Task: estimate the r2SCAN on r2SCAN+rVV10 geometries result for a freestanding (011)-oriented Hf0.5Zr0.5O2 thin film 8 cation layers thick, cut from the ferroelectric orthorhombic Pca2_1 phase ([001] polar axis, alternating Hf/Zr cation planes, OH⁻ adsorption on the positive face and H⁺ adsorption on the negative face, 3 of each per 75 Å² (1×2) cell) (remark: not checked against measurements; includes the effect of the field from its faces' net charge; it may have no barrier to the lower form; only metastable).
Answer: slab energy in excess of the bulk crystal and free H2O at 0 K, divided by the total area of both surfaces 1.030 J m-2 and energy with respect to the bulk monoclinic (P21/c) phase and isolated H2O at 0 K 356.0 meV per cation

Q: What does HSE06 on r2SCAN+rVV10 geometries give for a freestanding (011)-oriented ZrO2 thin film 7 cation layers thick, cut from the ferroelectric orthorhombic Pca2_1 phase (polar c axis, bare surfaces) (remark: not checked against measurements; includes the effect of the field from its faces' net charge; it may have no barrier to the lower form; only metastable)?
A: The surface excess energy per unit area relative to the parent crystal, averaged over both sides is 1.593 J m-2 and the energy above the bulk monoclinic (P21/c) polymorph is 600.2 meV per cation.

Q: What does LDA on r2SCAN+rVV10 geometries give for a free-standing (100) film of 2 cation layers cut from non-polar orthorhombic (Pbcn) HfO2 (indexed on a 4.9 × 5.7 × 5.2 Å cell, bare) (remark: not checked against measurements; the film left that phase as it relaxed, and what it became depends on the search)?
A: The surface excess energy per unit area relative to the parent crystal, averaged over both sides is 1.501 J m-2, the energy above the bulk monoclinic (P21/c) polymorph is 1576.3 meV per cation and the abs. face-to-face vacuum-level offset is 0.00 eV.